Calculated properties

* monoclinic HfO2 (No. 14), point defect Al_Hf, charge state -1: r2SCAN displacement of Al from the lattice site 0.25 Å
* bixbyite In2O3, point defect Al_In, neutral defect on the S6 indium site: r2SCAN displacement of Al from the lattice site 0.00 Å